compound, symmetry, method, result, lab value
popovite (Cu5O2(AsO4)2), -, Boltzmann equation in r2SCAN+U, "proportion of κ_lat due to intermode phonon tunnelling at 300 K (Boltzmann transport, r²SCAN+U) 18.00 %; mean relative phonon linewidth at 300 K (BTE, r2SCAN+U) 4.00 %", -
calcite-type VBO3, -, Boltzmann equation in r2SCAN+U+rVV10, "proportion of κ_lat due to intermode phonon tunnelling at 300 K (Boltzmann transport, r²SCAN+U) 0.85 %; mean relative phonon linewidth at 300 K (BTE, r2SCAN+U) 0.56 %", -
CuTiO3, P-1, Boltzmann equation in r2SCAN+U, "proportion of κ_lat due to intermode phonon tunnelling at 300 K (Boltzmann transport, r²SCAN+U) 6.55 %; mean relative phonon linewidth at 300 K (BTE, r2SCAN+U) 2.55 %", -
NiPdF6, R-3, Boltzmann equation in r2SCAN+U, "proportion of κ_lat due to intermode phonon tunnelling at 300 K (Boltzmann transport, r²SCAN+U) 2.33 %; mean relative phonon linewidth at 300 K (r2SCAN+U) 1.9 %", -
Rb3CuO2, P21/c, Boltzmann equation in r2SCAN+U, "proportion of κ_lat due to intermode phonon tunnelling at 300 K (Boltzmann transport, r²SCAN+U) 37.63 %; κL,max/κL,min at 300 K from the r²SCAN+U phonon BTE 1.24; smallest principal value of the lattice thermal conductivity tensor at 300 K from the Boltzmann transport equation with r²SCAN+U 0.70 W/(m K); mean relative phonon linewidth at 300 K (BTE, r2SCAN+U) 7.68 %; mean phonon thermal conductivity κph at 300 K calculated using r2SCAN with a Hubbard U correction 0.769 W/(m K)", -
magnesite (MgCO3), R-3c, Boltzmann equation in r2SCAN+U, "proportion of κ_lat due to intermode phonon tunnelling at 300 K (Boltzmann transport, r²SCAN+U) 2.47 %; κL,max/κL,min at 300 K from the r²SCAN+U phonon BTE 1.01; smallest principal value of the lattice thermal conductivity tensor at 300 K from the Boltzmann transport equation with r²SCAN+U 17.67 W/(m K); mean relative phonon linewidth at 300 K (BTE, r2SCAN+U) 0.95 %; directionally averaged κL at 300 K (BTE, r2SCAN+U) 17.75 W/(m K); average κ_lat (r2SCAN+U, 300 K, grain size 20 nm) 8.57 W/(m K)", "thermal conductivity = 5.84 W/(m K) (magnesite, 293 K)"
ZrSnO3, R-3, Boltzmann equation in r2SCAN+U+rVV10, "proportion of κ_lat due to intermode phonon tunnelling at 300 K (Boltzmann transport, r²SCAN+U) 1.82 %; mean relative phonon linewidth at 300 K (BTE, r2SCAN+U) 2.10 %; directionally averaged κL at 300 K (BTE, r2SCAN+U) 11.03 W/(m K)", -
AgCrO4, P-1, Boltzmann equation in r2SCAN+U, "proportion of κ_lat due to intermode phonon tunnelling at 300 K (Boltzmann transport, r²SCAN+U) 11.13 %; mean relative phonon linewidth at 300 K (BTE, r2SCAN+U) 3.36 %", -